{"compound": "V4C3", "space_group": "C2/m", "method": "r²SCAN", "electrical resistivity at 300 K [μΩ·cm]": 25}
{"compound": "FeCu₂Al₄", "space_group": "I4/mmm, No. 139", "method": "r²SCAN", "volume per atom [A^3/atom]": 14}
{"compound": "CuGaSeS", "space_group": "Cc, No. 9", "method": "PET-OMAD-S (machine-learned potential)", "bulk modulus [GPa]": 74}
{"compound": "ordered Sc₀.₅Al₀.₅N", "space_group": "P4̄m2, No. 115", "system": "under an applied pressure of 6 GPa", "method": "HSE06", "theoretical direct gap E_g,dir [eV]": 4.212}
{"compound": "Sr₂BiCl₂", "space_group": "I4/mmm, No. 139", "method": "SevenNet-0 (machine-learned potential)", "elastic constant C44 [GPa]": 8.60, "Poisson's ratio (Voigt–Reuss–Hill average)": 0.361, "longitudinal wave velocity of the polycrystalline aggregate [km s⁻¹]": 3.169, "transverse elastic wave velocity in the polycrystal [km s⁻¹]": 1.476, "elastic-constant Debye temperature T_D [K]": 154.0}
{"compound": "PtAgGa₆", "space_group": "P6̄m2, No. 187", "method": "GGA-PBEsol", "lowest zone-center optical phonon frequency (negative if imaginary) [cm⁻¹]": -60.09}
{"compound": "BTaO4", "space_group": "I41/amd", "method": "r²SCAN", "ΔE_f [eV per atom]": -3.0}
{"compound": "Ga₃PSb₂", "space_group": "P3m1, No. 156", "system": "under an applied pressure of 0.5 GPa", "method": "GGA-PBEsol", "density of states N(E) averaged over approximately E_F ± 0.2 eV [states/eV per atom]": 0.048}
{"compound": "SrMgNH", "space_group": "R3m", "method": "DSH", "theoretical direct gap E_g,dir [eV]": 3.582}
{"compound": "AlTe", "space_group": "P63/mmc", "method": "LDA", "remark": "doubtful: it includes the strain energy of another functional's geometry", "relative energy vs. the R3m polymorph [meV/atom]": 203.7}
{"compound": "Mg₃NBi", "space_group": "Pm3̄m, No. 221", "method": "LDA", "volume per atom [A^3/atom]": 16}
{"compound": "Pt₃Ag₂Cu", "space_group": "P3̄m1, No. 164", "method": "r²SCAN", "bulk resistivity × MFP, c direction [10⁻¹⁶ Ω m²]": 15.57}